Simulation summary

| crystal | space group | theory | mass density [g/cm³] | energy relative to competing phases [meV/atom] | cohesive energy [eV/atom] | experimental value |
|---|---|---|---|---|---|---|
| SnS2 (tin disulfide) | R-3m, #166 | r2SCAN+rVV10 | 4.38 | -86 | 3.73 | SnS2 (P-3m1): cohesive energy = 3.49 eV per atom (heats of formation); SnS2 (hexagonal, P-3m1): density = 4.5 g/cm³ |
| NaTcO4 (sodium pertechnetate) | P21/c, #14 | r2SCAN+rVV10 | 3.47 | 16 | 4.98 | - |